DFT results

Crystal; Symmetry; System; Theory; Result
Ir2RhTe6; C2/m; Sb_Ir, 1 of 12 replaced; TM; N(E) within ~0.4 eV of EF 0.343 states/eV per atom
MgSrCs2Br6; Fm-3m; La_Sr, doped with 25% lanthanum; r2SCAN; "M_tot per cell 1 μ_B; maximum spin magnetic moment on a single atom 0.460 μ_B"